Simulation summary

| compound | system | functional | remark | QTAIM charge on the reacting H atom at the transition state [e] | QTAIM charge on the reacting B atom at the transition state [e] | QTAIM charge on the reacting Cl atom at the transition state [e] |
|---|---|---|---|---|---|---|
| β-Si3N4(0001) with respective NH2 and NH surface densities of 6.0 and 6.0 nm⁻² | reaction Al-N-H* + BCl3 → Al-N-BCl2* + HCl (next cycle's ligand exchange; following N-H* + AlMe3 → N-AlMe2* + CH4 and then N-AlMe2* + NH3 → N-AlMe(NH2)* + CH4 and then N-AlMe(NH2)* + NH3 → N-Al(NH2)2* + CH4; the grafted Al is bonded to one N and two NH2 of the surface), cell area 1.50 nm² | r2SCAN+rVV10 | charges from the smooth valence density | 0.54 | 2.11 | -0.74 |